We ran r2SCAN meta-GGA on trigonal Gd<sub>2</sub>MgO<sub>4</sub> (P-3m1) and found that its net magnetization is 0.00 Bohr magnetons per atom. We ran HSE06 hybrid DFT on rhombohedral Ba<sub>3</sub>Sc<sub>4</sub>O<sub>9</sub> (R-3) and found that its net magnetization is 0.00 Bohr magnetons per atom. We ran r2SCAN+U+rVV10 on FeOBr (Pca21) and found that its net magnetization is 0.00 Bohr magnetons per atom. When CsTiF3 (Cmcm) is calculated with r2SCAN meta-GGA, the net magnetization is 0.00 Bohr magnetons per atom. When tetragonal Fe<sub>2</sub>Au<sub>5</sub>As<sub>3</sub> (I4/mmm) is calculated with r2SCAN+rVV10, the net magnetization is 0.00 Bohr magnetons per atom. When Rb2NiSe3 (P21/m) is calculated with r2SCAN meta-GGA, the net magnetization is 0.00 Bohr magnetons per atom. We ran r2SCAN meta-GGA on tetragonal AgBiF<sub>4</sub> (I4<sub>1</sub>/amd) and found that its net magnetization is 0.00 Bohr magnetons per atom. We ran r2SCAN+rVV10 on zinc-blende mercury selenide (F-43m) and found that its net magnetization is 0.00 Bohr magnetons per atom. When monoclinic Cu<sub>6</sub>Al<sub>2</sub>CrTiO<sub>10</sub> (Cm) is calculated with r2SCAN+U (remark: the magnetic order is undecided), the net magnetization is 0.10 Bohr magnetons per atom. When tetragonal platinum(II) oxide is calculated with r2SCAN meta-GGA, the net magnetization is 0.00 Bohr magnetons per atom. When orthorhombic chromium tantalate (CrTaO<sub>4</sub>) (Pmmm) is calculated with r2SCAN meta-GGA (remark: the magnetic order is undecided), the net magnetization is 0.49 Bohr magnetons per atom. When GaP3N6 (P43212) is calculated with r2SCAN+rVV10, the net magnetization is 0.00 Bohr magnetons per atom. When hexagonal Ga<sub>2</sub>Sn<sub>2</sub>O<sub>3</sub> (P6<sub>3</sub>/mmc) is calculated with r2SCAN+rVV10, the net magnetization is 0.00 Bohr magnetons per atom. We ran r2SCAN+U+rVV10 on BiMnF6 (P-1) (remark: the magnetic order is undecided) and found that its net magnetization is 0.50 Bohr magnetons per atom. When orthorhombic Co<sub>5</sub>Al<sub>6</sub> (Immm) is calculated with r2SCAN meta-GGA (remark: the magnetic order is undecided), the net magnetization is 0.00 Bohr magnetons per atom. We ran DFT (PBEsol) on monoclinic Li<sub>3</sub>CrTi<sub>4</sub>N<sub>8</sub> (C2/m) (remark: the magnetic order is undecided) and found that its net magnetization is 0.01 Bohr magnetons per atom. We ran r2SCAN meta-GGA on SrCaNd2Co4 (Pmm2) (remark: 4f moments left out; the magnetic order is undecided) and found that its net magnetization is 0.80 Bohr magnetons per atom. We ran r2SCAN meta-GGA on monoclinic LiBe<sub>4</sub>P<sub>3</sub> (Cm) and found that its net magnetization is 0.00 Bohr magnetons per atom. When orthorhombic Cu<sub>2</sub>TiO<sub>5</sub> (Imma) is calculated with r2SCAN meta-GGA, the net magnetization is 0.00 Bohr magnetons per atom. When BaSrNi2O4 (I4/mmm) is calculated with r2SCAN meta-GGA (remark: the magnetic order is undecided), the net magnetization is 0.21 Bohr magnetons per atom. We ran r2SCAN meta-GGA on tetragonal Ag<sub>2</sub>CrSi (I4/mmm) and found that its net magnetization is 0.00 Bohr magnetons per atom. We ran r2SCAN+rVV10 on rhombohedral Hg<sub>2</sub>PoS (R3m) and found that its net magnetization is 0.00 Bohr magnetons per atom. We ran r2SCAN+rVV10 on Ba2SmMgN3 (P21/m) (remark: 4f moments left out) and found that its net magnetization is 0.00 Bohr magnetons per atom. We ran r2SCAN meta-GGA on monoclinic Sr<sub>5</sub>As<sub>3</sub> (C2/m) (remark: the magnetic order is undecided) and found that its net magnetization is 0.12 Bohr magnetons per atom.